LaYAl2 [Amm2] was studied in DFT-r2SCAN (remark: doubtful: two programs disagree under PBEsol), where its average nearest-neighbor distance at the 2-coordinate Al site equals 2.651 Å.
AgAlO₅S [C2/c] was studied in DFT-r2SCAN, where its average nearest-neighbor distance at the 2-coordinate Al site equals 1.749 Å.